HSE06@PBE predicts that trigonal ordered SnS1.5Se0.5 (space group P3m1, No. 156) (+1% biaxial strain in the (0001) plane) has a computed energy band gap of 1.46 eV.